Calculated properties

the aqueous oxidation of the Si-H bond of Si(OH)-H on an edge of a ten-atom cage cut from silicon and capped with H, as on a (100) face (a cluster model of silicon) by H2O2 with F⁻ (3 further explicit waters, etchant at 1 mol/L, its parts already together, multistep oxidation) was studied in LC-ωPBE-D3(BJ)/SMD//B3LYP-D4 (remark: this method missed its lab check), where its Gibbs free energy of association of the separated reactants into the reactant complex at 25 °C equals 10.9 kJ/mol, its ΔG at 25 °C from the separated reactants to the first transition state (Si–O bond formation with hydrogen transfer) equals 59.0 kJ/mol, its relative Gibbs energy of the intermediate adduct (25 °C, separated reactants taken as zero) equals 51.3 kJ/mol, its relative Gibbs energy of TS2 at 25 °C (forming H-O, breaking Si-H and O-O, transferring H, separated reactants = 0) equals 114.3 kJ/mol and its relative Gibbs energy of the post-reaction complex (25 °C, separated reactants as zero) equals -436.6 kJ/mol.

the rupture of the Si–Si bond in SiHF₂-SiH₃ (a cluster representing silicon) by hydrolysis in aqueous medium with H₃PO₄ as promoter (3 further explicit waters, etchant at 1 mol/L, associative path) was studied in ωB97M-V/SMD//B3LYP-D4 (remark: this method missed its lab check), where its Gibbs free energy of association of the separated reactants into the reactant complex at 25 °C equals 14.7 kJ/mol, its ΔG at 25 °C from the separated reactants to the first transition state (Si–O bond formation with hydrogen transfer) equals 47.6 kJ/mol, its relative Gibbs energy of the intermediate adduct (25 °C, separated reactants taken as zero) equals 34.3 kJ/mol, its Gibbs free energy of TS2 (Si–Si cleavage and H transfer) relative to the separated reactants at 25 °C equals 101.0 kJ/mol and its relative Gibbs energy of the post-reaction complex (25 °C, separated reactants as zero) equals -102.6 kJ/mol.

the aqueous etch step in which acetic acid breaks the In-O bond of the In₂O₃ model cluster In(OH)₂(H₂O)-OIn(OH)₂(H₂O) (3 further explicit waters, etchant at 1 mol/L, a path on which the metal first binds the new group) was studied in r2SCAN-D4/SMD//B3LYP-D4 (remark: this method missed its lab check; includes the metal's uptake of water; the metal may hold too few waters; forms with a further bridge, which can be much lower, were left out), where its Gibbs free energy of association of the separated reactants into the reactant complex at 25 °C equals -83.1 kJ/mol, its free energy of the In–O bond-forming transition state TS1 relative to the isolated reactants at 25 °C equals -65.2 kJ/mol, its Gibbs free energy of the first intermediate (bond intact, new non-water ligand on the metal) relative to the separated reactants at 25 °C equals -101.7 kJ/mol, its ΔG‡(TS2) with respect to the separated reactants for In–O bond formation at 25 °C equals -83.2 kJ/mol, its Gibbs free energy of the second intermediate (bond intact, new non-water ligand on the metal) relative to the separated reactants at 25 °C equals -112.4 kJ/mol and its ΔG‡ for In-O bond cleavage via TS3 measured from the separated reactants at 25 °C equals -72.1 kJ/mol.

Within LC-ωPBE-D3(BJ)/SMD//B3LYP-D4, the aqueous cleavage of the Al-As bond of Al(OH)2(H2O)-AsH2 (a cluster model of AlAs) by acid hydrolysis with H3O⁺ (3 further explicit waters, etchant at 1 mol/L, hydrolysis) (remark: this method missed its lab check; includes the metal's uptake of water; the metal may hold too few waters) is found to have a Gibbs free energy of association of the separated reactants into the reactant complex at 25 °C of -12.4 kJ/mol, a free-energy level of the transition state relative to the separated reactants, Al-As bond scission with H transfer, 25 °C of 39.5 kJ/mol and a relative Gibbs energy of the post-reaction complex (25 °C, separated reactants as zero) of -72.6 kJ/mol.

the aqueous cleavage of the Ti-O bond of Ti(OH)3-OTi(OH)3 (a cluster model of TiO2) by HF2⁻ (no further explicit waters, etchant at 1 mol/L, a path on which the metal first binds the new group) was studied in PBE0-D3(BJ)/SMD//B3LYP-D4 (remark: this method missed its lab check; includes the metal's uptake of water; the metal may hold too few waters; with so few waters the separated reactants lie too high, so the etchant seems too reactive; forms with a further bridge, which can be much lower, were left out), where its Gibbs free energy of association of the separated reactants into the reactant complex at 25 °C equals -14.5 kJ/mol, its ΔG at 25 °C from the separated reactants to the first transition state (Ti–F bond formation with hydrogen transfer) equals 1.4 kJ/mol, its Gibbs free energy of the first intermediate (bond intact, new non-water ligand on the metal) relative to the separated reactants at 25 °C equals -32.9 kJ/mol, its ΔG‡(TS2) with respect to the separated reactants for Ti–F bond formation at 25 °C equals -15.6 kJ/mol, its Gibbs free energy of the second intermediate (bond intact, new non-water ligand on the metal) relative to the separated reactants at 25 °C equals -58.6 kJ/mol and its ΔG‡ for Ti-O bond cleavage via TS3 measured from the separated reactants at 25 °C equals -6.8 kJ/mol.

the oxidation by aqueous H₂SO₅ of the Si-Si bond at a (100)-like SiHF-Si edge site of the H-terminated Si10 cage model of silicon (3 further explicit waters, etchant at 1 mol/L, its parts already together, multistep oxidation) was studied in LC-ωPBE-D3(BJ)/SMD//B3LYP-D4 (remark: this method missed its lab check), where its Gibbs free energy of association of the separated reactants into the reactant complex at 25 °C equals 21.1 kJ/mol, its ΔG at 25 °C from the separated reactants to the first transition state (Si–O bond formation with hydrogen transfer) equals 82.8 kJ/mol, its relative Gibbs energy of the intermediate adduct (25 °C, separated reactants taken as zero) equals 72.9 kJ/mol, its ΔG(TS2) vs. separated reactants (Si–O formation, Si–Si and O–O scission, H transfer, 25 °C) equals 105.6 kJ/mol and its relative Gibbs energy of the post-reaction complex (25 °C, separated reactants as zero) equals -477.8 kJ/mol.

Within ωB97M-V/C-PCM//B3LYP-D4, the SiF₃-OAl(OH)₃⁻ Si-O bond cleaved by H₃PO₄ in water (cluster model of Al silicate) (3 further explicit waters, etchant at 1 mol/L, associative path) (remark: this method missed its lab check; includes the metal's uptake of water; the metal may hold too few waters; forms with a further bridge, which can be much lower, were left out) is found to have a Gibbs free energy of association of the separated reactants into the reactant complex at 25 °C of -21.2 kJ/mol, a free energy of the Si–O bond-forming transition state TS1 relative to the isolated reactants at 25 °C of 3.7 kJ/mol, a Gibbs free energy of the first intermediate (adduct) relative to the separated reactants at 25 °C of -6.9 kJ/mol, a Gibbs free energy of the second intermediate (adduct) relative to the separated reactants at 25 °C of 15.0 kJ/mol, a Gibbs energy of the third activated complex (Si-O bond forming) minus the summed Gibbs energies of the individual reactants at 25 °C of 8.7 kJ/mol and a Gibbs free energy change for forming the third intermediate (adduct) from the isolated reactants at 25 °C of -15.1 kJ/mol.

the aqueous cleavage of the Si-O bond of Si(OH)3-OGe(OH)3 (a cluster model of SiGe's oxide) by HF with HCl (3 further explicit waters, etchant at 1 mol/L, its parts already together, associative path) was studied in ωB97M-V/SMD//B3LYP-D4 (remark: this method missed its lab check), where its Gibbs free energy of association of the separated reactants into the reactant complex at 25 °C equals 7.9 kJ/mol, its free energy of the Si–F bond-forming transition state TS1 relative to the isolated reactants at 25 °C equals 52.2 kJ/mol, its Gibbs free energy of the first intermediate (adduct) relative to the separated reactants at 25 °C equals 23.2 kJ/mol, its relative Gibbs energy of TS2 (hydrogen transfer, 25 °C, separated reactants as zero) equals 25.9 kJ/mol, its Gibbs free energy of the second intermediate (adduct) relative to the separated reactants at 25 °C equals 9.7 kJ/mol and its ΔG‡ for Si-O bond cleavage via TS3 measured from the separated reactants at 25 °C equals 14.1 kJ/mol.

Ge-O bond breaking by H₃PO₄(aq) in GeO₂ modeled as a Ge(OH)₃-OGe(OH)₃ cluster (6 further explicit waters, etchant at 1 mol/L, associative path) was studied in PBE0-D3(BJ)/SMD//B3LYP-D4 (remark: this method missed its lab check), where its Gibbs free energy of association of the separated reactants into the reactant complex at 25 °C equals 6.7 kJ/mol, its free energy of the Ge–O bond-forming transition state TS1 relative to the isolated reactants at 25 °C equals 37.3 kJ/mol, its Gibbs free energy of the first intermediate (adduct) relative to the separated reactants at 25 °C equals 28.9 kJ/mol, its Gibbs free energy of the second intermediate (adduct) relative to the separated reactants at 25 °C equals 26.4 kJ/mol and its relative Gibbs energy of the post-reaction complex (25 °C, separated reactants as zero) equals 0.2 kJ/mol.

Within ωB97M-V/SMD//B3LYP-D4, the aqueous cleavage of the Si-O bond of Si(CH3)2(OH)-OSiH3 (a cluster model of a low-k organosilicate) by H2F3⁻ (3 further explicit waters, etchant at 1 mol/L, associative path) (remark: this method missed its lab check) is found to have a Gibbs free energy of association of the separated reactants into the reactant complex at 25 °C of 23.3 kJ/mol, a free energy of the Si–F bond-forming transition state TS1 relative to the isolated reactants at 25 °C of 73.5 kJ/mol, a relative Gibbs energy of the intermediate adduct (25 °C, separated reactants taken as zero) of 63.6 kJ/mol, a ΔG_TS2 (Si-O breaking + H transfer, T = 25 °C, relative to the free reactants) of 63.9 kJ/mol and a relative Gibbs energy of the post-reaction complex (25 °C, separated reactants as zero) of 16.6 kJ/mol.

Within LC-ωPBE-D3(BJ)/SMD//B3LYP-D4, the rupture of the Si–N linkage upon H₂F₃⁻ attack on Si(NH₂)(OH)₂–NH₂ (a molecular model of silicon nitride) in aqueous media (3 further explicit waters, etchant at 1 mol/L, associative path) (remark: this method missed its lab check) is found to have a Gibbs free energy of association of the separated reactants into the reactant complex at 25 °C of -14.6 kJ/mol, a ΔG at 25 °C from the separated reactants to the first transition state (Si–F bond formation with hydrogen transfer) of 20.7 kJ/mol, a Gibbs free energy of the first intermediate (adduct) relative to the separated reactants at 25 °C of -35.1 kJ/mol, a Gibbs free energy of the second intermediate (adduct) relative to the separated reactants at 25 °C of -36.6 kJ/mol, a ΔG_TS2 (Si-N breaking + H transfer, T = 25 °C, relative to the free reactants) of -16.7 kJ/mol and a relative Gibbs energy of the post-reaction complex (25 °C, separated reactants as zero) of -64.2 kJ/mol.

Within LC-ωPBE-D3(BJ)/SMD//B3LYP-D4, the aqueous etch step in which acetic acid breaks the Mo-O bond of the MoO₃ model cluster MoO₂(OH)-OMoO₂OH (3 further explicit waters, etchant at 1 mol/L, a path on which the metal first binds the new group) (remark: this method missed its lab check; includes the metal's uptake of water; the metal may hold too few waters; forms with a further bridge, which can be much lower, were left out) is found to have a Gibbs free energy of association of the separated reactants into the reactant complex at 25 °C of -4.3 kJ/mol, a ΔG‡(TS2) with respect to the separated reactants for Mo–O bond formation at 25 °C of 18.8 kJ/mol and a Gibbs free energy of the second intermediate (bond intact, new non-water ligand on the metal) relative to the separated reactants at 25 °C of -1.5 kJ/mol.

Within PBE0-D3(BJ)/SMD//B3LYP-D4, Ge–O bond cleavage in Ge(OH)₃-OGe(OH)₃ (a cluster model of GeO₂) by HF₂⁻ in aqueous solution (2 further explicit waters, etchant at 1 mol/L, associative path) (remark: this method missed its lab check) is found to have a Gibbs free energy of association of the separated reactants into the reactant complex at 25 °C of -7.6 kJ/mol, a ΔG at 25 °C from the separated reactants to the first transition state (Ge–F bond formation with hydrogen transfer) of 10.3 kJ/mol, a relative Gibbs energy of the intermediate adduct (25 °C, separated reactants taken as zero) of 3.5 kJ/mol, a ΔG_TS2 (Ge-O breaking + H transfer, T = 25 °C, relative to the free reactants) of 14.9 kJ/mol and a relative Gibbs energy of the post-reaction complex (25 °C, separated reactants as zero) of -18.6 kJ/mol.

Si-Ge bond oxidation in an aqueous medium with H₂O₂ as the oxidizing agent (SiGe represented by a Si(GeH₃)(OH)₂-GeH₃ cluster) (1 further explicit water, etchant at 1 mol/L, multistep oxidation) was studied in LC-ωPBE-D3(BJ)/SMD//B3LYP-D4 (remark: this method missed its lab check), where its Gibbs free energy of association of the separated reactants into the reactant complex at 25 °C equals 25.9 kJ/mol, its first transition-state Gibbs energy referenced to infinitely separated reactants (silicon–oxygen bond formation and 2 hydrogen transfers, 25 °C) equals 116.5 kJ/mol, its relative Gibbs energy of the intermediate adduct (25 °C, separated reactants taken as zero) equals 83.4 kJ/mol, its Gibbs free energy change from the free reactants to the second transition state (Ge–O bond forms as the Si–Ge and O–O bonds break and hydrogen is transferred) at 25 °C equals 107.1 kJ/mol and its relative Gibbs energy of the post-reaction complex (25 °C, separated reactants as zero) equals -448.6 kJ/mol.

Within r2SCAN-D4/SMD//B3LYP-D4, OH⁻ attack, with N(CH₃)₄⁺, on the Si-Si bond of SiH₂-Si in water, at an edge site of a ten-atom Si cluster capped with H that models a Si(100) surface (3 further explicit waters, etchant at 1 mol/L, its parts already together, associative path) (remark: this method missed its lab check) is found to have a Gibbs free energy of association of the separated reactants into the reactant complex at 25 °C of 27.8 kJ/mol, a free energy of the Si–O bond-forming transition state TS1 relative to the isolated reactants at 25 °C of 43.1 kJ/mol, a Gibbs free energy of the first intermediate (adduct) relative to the separated reactants at 25 °C of 19.5 kJ/mol, a Gibbs energy of the 2nd intermediate with respect to the infinitely separated reactants at 25 °C (bond ruptured, new group attached to the centre) of 11.3 kJ/mol, a Gibbs free energy change at 25 °C from the isolated reactants to the third transition state (transfer of hydrogen) of 15.6 kJ/mol and a relative Gibbs energy of the post-reaction complex (25 °C, separated reactants as zero) of -48.4 kJ/mol.

Within LC-ωPBE-D3(BJ)/SMD//B3LYP-D4, Si(OH)₂F–OSiH₃ + H2O (aqueous Si–O cleavage, SiO₂ cluster model) (1 further explicit water, in pure water, associative path) (remark: this method missed its lab check) is found to have a Gibbs free energy of association of the separated reactants into the reactant complex at 25 °C of 10.5 kJ/mol, a free energy of the Si–O bond-forming transition state TS1 relative to the isolated reactants at 25 °C of 43.1 kJ/mol, a Gibbs free energy of the first intermediate (adduct) relative to the separated reactants at 25 °C of 38.3 kJ/mol, a ΔG‡ of TS2 (2 H transfers) measured from the separated reactants at 25 °C of 80.1 kJ/mol and a relative Gibbs energy of the post-reaction complex (25 °C, separated reactants as zero) of 28.4 kJ/mol.

Si–N bond cleavage in the silicon nitride cluster model Si(NH₂)F₂-NHSiH₃ by F⁻ with NH₄⁺ in aqueous solution (3 further explicit waters, etchant at 1 mol/L, its parts already together, associative path) was studied in PBE0-D3(BJ)/SMD//B3LYP-D4 (remark: this method missed its lab check), where its Gibbs free energy of association of the separated reactants into the reactant complex at 25 °C equals 20.4 kJ/mol, its Gibbs free energy of the first intermediate (adduct) relative to the separated reactants at 25 °C equals -4.1 kJ/mol, its relative Gibbs energy of TS2 (hydrogen transfer, 25 °C, separated reactants as zero) equals 2.8 kJ/mol, its Gibbs free energy of the second intermediate (adduct) relative to the separated reactants at 25 °C equals -12.0 kJ/mol, its ΔG(TS3) vs. separated reactants (Si–O formation, H transfer, 25 °C) equals 21.0 kJ/mol and its Gibbs free energy change for forming the third intermediate (adduct) from the isolated reactants at 25 °C equals -21.5 kJ/mol.

Within ωB97M-V/C-PCM//B3LYP-D4, the aqueous cleavage of the Si-O bond of Si(OH)3-OB(OH)2 (a cluster model of borosilicate glass) by F⁻ with NH4⁺ (3 further explicit waters, etchant at 1 mol/L, its parts already together, associative path) (remark: this method missed its lab check) is found to have a Gibbs free energy of association of the separated reactants into the reactant complex at 25 °C of 4.2 kJ/mol, a free energy of the Si–F bond-forming transition state TS1 relative to the isolated reactants at 25 °C of 34.9 kJ/mol, a relative Gibbs energy of the intermediate adduct (25 °C, separated reactants taken as zero) of 1.2 kJ/mol, a G_rel(TS2) at 25 °C (Si–O bond rupture, isolated reactants = 0) of 48.4 kJ/mol and a relative Gibbs energy of the post-reaction complex (25 °C, separated reactants as zero) of 19.1 kJ/mol.

Si-Ge bond oxidation in an aqueous medium with H₂SO₅ as the oxidizing agent (SiGe represented by a Si(GeH₃)₃-GeH₃ cluster) (3 further explicit waters, etchant at 1 mol/L, its parts already together, one-step oxidation) was studied in PBE0-D3(BJ)/SMD//B3LYP-D4 (remark: this method missed its lab check), where its Gibbs free energy of association of the separated reactants into the reactant complex at 25 °C equals 33.3 kJ/mol, its ΔG‡ relative to separated reactants for Si-O bond formation, Ge-O bond formation, Si-Ge bond breaking, O-O bond breaking and 2 H transfers, 25 °C equals 118.9 kJ/mol and its relative Gibbs energy of the post-reaction complex (25 °C, separated reactants as zero) equals -374.8 kJ/mol.

Within ωB97M-V/C-PCM//B3LYP-D4, the H₃PO₄-assisted Si-Ge hydrolysis step in aqueous etching of SiGe (modeled by the SiH(OH)₂-GeH₃ cluster) (3 further explicit waters, etchant at 1 mol/L, associative path) (remark: this method missed its lab check) is found to have a Gibbs free energy of association of the separated reactants into the reactant complex at 25 °C of 23.7 kJ/mol, a Gibbs free energy of the first intermediate (adduct) relative to the separated reactants at 25 °C of 81.7 kJ/mol, a G_rel(TS2) at 25 °C (Si–Ge bond rupture, isolated reactants = 0) of 85.3 kJ/mol, a Gibbs energy of the 2nd intermediate with respect to the infinitely separated reactants at 25 °C (bond ruptured, new group attached to the centre) of 66.7 kJ/mol and a relative Gibbs energy of the post-reaction complex (25 °C, separated reactants as zero) of -83.2 kJ/mol.

Within ωB97M-V/C-PCM//B3LYP-D4, scission of the Sn-O bond of Sn(CH₃)(OH)₂-OSn(OH)₂CH₃ by HF₂⁻ in aqueous medium, with Sn(CH₃)(OH)₂-OSn(OH)₂CH₃ a cluster model of a tin-oxo resist (3 further explicit waters, etchant at 1 mol/L, a path on which the metal first binds the new group) (remark: this method missed its lab check; includes the metal's uptake of water; the metal may hold too few waters; forms with a further bridge, which can be much lower, were left out) is found to have a Gibbs free energy of association of the separated reactants into the reactant complex at 25 °C of -16.2 kJ/mol, a Gibbs free energy of the first intermediate (bond intact, new non-water ligand on the metal) relative to the separated reactants at 25 °C of -44.5 kJ/mol, a ΔG‡(TS2) with respect to the separated reactants for Sn–F bond formation at 25 °C of -23.1 kJ/mol, a Gibbs free energy of the second intermediate (bond intact, new non-water ligand on the metal) relative to the separated reactants at 25 °C of -80.6 kJ/mol, a ΔG‡ for Sn-O bond cleavage via TS3 measured from the separated reactants at 25 °C of -46.5 kJ/mol and a relative Gibbs energy of the post-reaction complex (25 °C, separated reactants as zero) of -57.0 kJ/mol.

Within ωB97M-V/SMD//B3LYP-D4, solution-phase oxidation of the Si-Si linkage of SiH₃-SiH₃ (a molecular cluster representing silicon) by HO₂⁻ in water (no further explicit waters, etchant at 1 mol/L, multistep oxidation) (remark: this method missed its lab check; with so few waters the separated reactants lie too high, so the etchant seems too reactive) is found to have a Gibbs free energy of association of the separated reactants into the reactant complex at 25 °C of 22.8 kJ/mol, a free energy of the Si–O bond-forming transition state TS1 relative to the isolated reactants at 25 °C of 30.2 kJ/mol, a free energy of INT1 (bond still intact) relative to isolated reactants at 25 °C of -8.6 kJ/mol, a second-transition-state Gibbs free energy relative to the reactant asymptote, Si-O forms and Si-O breaks, 25 °C of 20.2 kJ/mol, a Gibbs free energy of the second intermediate (adduct) relative to the separated reactants at 25 °C of -9.1 kJ/mol and a Gibbs energy of the third transition state relative to the separated reactants (Si-O forms, Si-Si breaks and O-O breaks, 25 °C) of 17.2 kJ/mol.

Within LC-ωPBE-D3(BJ)/SMD//B3LYP-D4, the aqueous cleavage of the Si-O bond of Si-OH at a corner of the cage Si4O6, whose other corners bear H (a cluster model of SiO2) by water (3 further explicit waters, in pure water, associative path) (remark: this method missed its lab check) is found to have a Gibbs free energy of association of the separated reactants into the reactant complex at 25 °C of 13.4 kJ/mol, a free energy of the Si–O bond-forming transition state TS1 relative to the isolated reactants at 25 °C of 40.2 kJ/mol, a Gibbs free energy of the first intermediate (adduct) relative to the separated reactants at 25 °C of 22.6 kJ/mol, a Gibbs free energy of the second intermediate (adduct) relative to the separated reactants at 25 °C of 46.0 kJ/mol, a Gibbs free energy change for forming the third intermediate (adduct) from the isolated reactants at 25 °C of 23.5 kJ/mol and a ΔG‡ of TS4 (Si–O bond scission) measured from the separated reactants at 25 °C of 34.2 kJ/mol.

Within PBE0-D3(BJ)/SMD//B3LYP-D4, H₃PO₄-assisted hydrolysis of the Ge-H bond in Ge(SiH₃)₃-H, a SiGe cluster model, in water (3 further explicit waters, etchant at 1 mol/L, direct path with no adduct) (remark: this method missed its lab check) is found to have a Gibbs free energy of association of the separated reactants into the reactant complex at 25 °C of 31.7 kJ/mol, a ΔG‡ vs. separated reactants (Ge–O formation, Ge–H cleavage, H transfer, 25 °C) of 147.5 kJ/mol and a relative Gibbs energy of the post-reaction complex (25 °C, separated reactants as zero) of 42.9 kJ/mol.

the aqueous-phase H₃PO₄ attack that cleaves the Al–O bond of the Al-silicate model cluster Al(OH)₂(H₂O)-OSi(OH)₃ (3 further explicit waters, etchant at 1 mol/L, a path on which the metal first binds the new group) was studied in ωB97M-V/C-PCM//B3LYP-D4 (remark: this method missed its lab check; includes the metal's uptake of water; the metal may hold too few waters; forms with a further bridge, which can be much lower, were left out), where its Gibbs free energy of association of the separated reactants into the reactant complex at 25 °C equals -23.3 kJ/mol, its Gibbs free energy of the first intermediate (bond intact, new non-water ligand on the metal) relative to the separated reactants at 25 °C equals -3.8 kJ/mol and its Gibbs free energy of TS3 (2 H transfers) relative to the separated reactants at 25 °C equals -19.4 kJ/mol.

the aqueous cleavage of the Ge-O bond of GeH3-OH by water (3 further explicit waters, in pure water, associative path) was studied in LC-ωPBE-D3(BJ)/SMD//B3LYP-D4 (remark: this method missed its lab check), where its Gibbs free energy of association of the separated reactants into the reactant complex at 25 °C equals 13.7 kJ/mol, its relative Gibbs energy of the intermediate adduct (25 °C, separated reactants taken as zero) equals 96.3 kJ/mol, its Gibbs energy change from the separated reactants to transition state 2 (Ge–O bond scission accompanied by 2 hydrogen transfers) at 25 °C equals 98.3 kJ/mol and its relative Gibbs energy of the post-reaction complex (25 °C, separated reactants as zero) equals 11.9 kJ/mol.

wet-chemical oxidation of the Ge–Ge bond in the germanium model GeH₂(GeH₃)-GeH₃ with aqueous H₂O₂ as the oxidant (6 further explicit waters, etchant at 1 mol/L, one-step oxidation) was studied in PBE0-D3(BJ)/SMD//B3LYP-D4 (remark: this method missed its lab check), where its Gibbs free energy of association of the separated reactants into the reactant complex at 25 °C equals 23.1 kJ/mol, its ΔG‡ (separated-reactant reference), 2 Ge-O bonds form while Ge-Ge and O-O break, 25 °C equals 168.7 kJ/mol and its relative Gibbs energy of the post-reaction complex (25 °C, separated reactants as zero) equals -308.9 kJ/mol.

Within LC-ωPBE-D3(BJ)/SMD//B3LYP-D4, Sc–O bond cleavage in ScCl₂(H₂O)-OSc(OH)₂(H₂O) (a cluster model of Sc₂O₃) by HF₂⁻ in aqueous solution (3 further explicit waters, etchant at 1 mol/L, a path on which the metal first binds the new group) (remark: this method missed its lab check; includes the metal's uptake of water; the metal may hold too few waters; forms with a further bridge, which can be much lower, were left out) is found to have a Gibbs free energy of association of the separated reactants into the reactant complex at 25 °C of -98.9 kJ/mol, a free energy of the Sc–F bond-forming transition state TS1 relative to the isolated reactants at 25 °C of -71.3 kJ/mol, a Gibbs free energy of the first intermediate (bond intact, new non-water ligand on the metal) relative to the separated reactants at 25 °C of -133.8 kJ/mol, a ΔG‡(TS2) with respect to the separated reactants for Sc–F bond formation at 25 °C of -103.9 kJ/mol, a Gibbs free energy of the second intermediate (bond intact, new non-water ligand on the metal) relative to the separated reactants at 25 °C of -155.4 kJ/mol and a Gibbs free energy of TS3 (2 H transfers) relative to the separated reactants at 25 °C of -119.1 kJ/mol.

Within ωB97M-V/SMD//B3LYP-D4, SiF₃–Ge(SiH₃)₃ + H2O (aqueous Si–Ge cleavage, SiGe cluster model) (3 further explicit waters, in pure water, associative path) (remark: this method missed its lab check) is found to have a Gibbs free energy of association of the separated reactants into the reactant complex at 25 °C of 19.4 kJ/mol, a ΔG at 25 °C from the separated reactants to the first transition state (Si–O bond formation with hydrogen transfer) of 52.0 kJ/mol, a Gibbs free energy of the first intermediate (adduct) relative to the separated reactants at 25 °C of 9.1 kJ/mol, a G_rel(TS2) at 25 °C (Si–Ge bond rupture, isolated reactants = 0) of 54.5 kJ/mol, a Gibbs energy of the 2nd intermediate with respect to the infinitely separated reactants at 25 °C (bond ruptured, new group attached to the centre) of 41.1 kJ/mol and a relative Gibbs energy of the post-reaction complex (25 °C, separated reactants as zero) of -60.5 kJ/mol.

Within r2SCAN-D4/SMD//B3LYP-D4, HF- and H₃O⁺-induced rupture of the Si-O linkage in the Si(CH₂NH₂)(OH)₂-OSiH₃ cluster (a model of a low-k film or a silane monolayer) in aqueous solution (3 further explicit waters, etchant at 1 mol/L, its parts already together, associative path) (remark: this method missed its lab check) is found to have a Gibbs free energy of association of the separated reactants into the reactant complex at 25 °C of -51.2 kJ/mol, a free energy of the Si–F bond-forming transition state TS1 relative to the isolated reactants at 25 °C of -29.5 kJ/mol, a Gibbs free energy of the first intermediate (adduct) relative to the separated reactants at 25 °C of -46.2 kJ/mol, a Gibbs free energy of the second intermediate (adduct) relative to the separated reactants at 25 °C of -36.2 kJ/mol, a ΔG‡ for Si-O bond cleavage via TS3 measured from the separated reactants at 25 °C of -34.4 kJ/mol and a relative Gibbs energy of the post-reaction complex (25 °C, separated reactants as zero) of -60.3 kJ/mol.

Within LC-ωPBE-D3(BJ)/SMD//B3LYP-D4, Al–O bond cleavage in AlF₂(H₂O)-OAl(OH)₂(H₂O) (a cluster model of Al₂O₃) by OH⁻ in aqueous solution (3 further explicit waters, etchant at 1 mol/L, hydrolysis) (remark: this method missed its lab check; includes the metal's uptake of water; the metal may hold too few waters; forms with a further bridge, which can be much lower, were left out) is found to have a Gibbs free energy of association of the separated reactants into the reactant complex at 25 °C of -55.0 kJ/mol.

Within PBE0-D3(BJ)/SMD//B3LYP-D4, the aqueous cleavage of the Si-H bond of SiH2(GeH3)-H (a cluster model of SiGe) by water (helped by NH3) (3 further explicit waters, etchant at 1 mol/L, associative path) (remark: this method missed its lab check) is found to have a Gibbs free energy of association of the separated reactants into the reactant complex at 25 °C of 27.9 kJ/mol, a ΔG at 25 °C from the separated reactants to the first transition state (Si–O bond formation with hydrogen transfer) of 71.8 kJ/mol, a relative Gibbs energy of the intermediate adduct (25 °C, separated reactants taken as zero) of 56.5 kJ/mol, a G_rel of the second TS (Si–H bond rupture with H transfer, 25 °C, zero at the isolated reactants) of 85.0 kJ/mol and a relative Gibbs energy of the post-reaction complex (25 °C, separated reactants as zero) of -29.9 kJ/mol.